Calculated properties

Within PET-OMAD-S (machine-learned potential), the (11-20) surface of TiCrC2 (space group R-3m) (7.3 Å film) is found to have a surface energy of 3.0 J/m2.

The (001) surface of ThBiSe (space group P4/nmm) (8.7 Å film) was studied in PBEsol, where its surface energy equals 0.7 J/m2.

The (010) surface of BaSnO2 (space group P21/c) (16.4 Å film) was studied in PBEsol, where its surface energy equals 0.3 J/m2.

Within PW91, Ti2CN (110) (space group P4/mmm, No. 123) (8.6 Å thick film) (remark: doubtful: it includes the strain energy of another functional's geometry) is found to have a surface energy of 1.5 J/m2.

AlInO3 (11-20) (space group R3c, No. 161) (7.7 Å thick film) was studied in optB88-vdW (remark: doubtful: it includes the strain energy of another functional's geometry), where its surface energy equals 1.5 J/m2.

Within PBE+D4, Bi2O2Te (101) (space group I4/mmm, No. 139) (7.7 Å thick film) is found to have a surface energy of 0.7 J/m2.

hexagonal close-packed Ni (0001) (16.1 Å thick film) was studied in r2SCAN (remark: doubtful: it includes the strain energy of another functional's geometry), where its surface energy equals 2.0 J/m2. Experiment gives Ni (fcc, Fm-3m) a mean surface energy of 1.8 J/m².

SnSi2CGe2 (100) (space group I-4m2, No. 119) (3.7 Å thick film) was studied in PBE (remark: doubtful: it includes the strain energy of another functional's geometry), where its surface energy equals 0.5 J/m2.

L10 FeNi (110) (space group P4/mmm, No. 123) (10.7 Å thick film) was studied in PBE, where its surface energy equals 2.3 J/m2.

Ag5Cl3Br2 (100) (space group Immm, No. 71) (7.8 Å thick film) was studied in SevenNet-0 (machine-learned potential), where its surface energy equals 0.2 J/m2.

The (11-20) surface of NbTiN2 (space group P3m1) (9.6 Å film) was studied in PET-MAD-S 1.6 (machine-learned potential), where its surface energy equals 1.6 J/m2.

Within MACE-MPA-0+D3(BJ) (machine-learned potential), the (100) surface of BiCuSeO (space group P4/nmm) (5.9 Å film) is found to have a surface energy of 0.8 J/m2.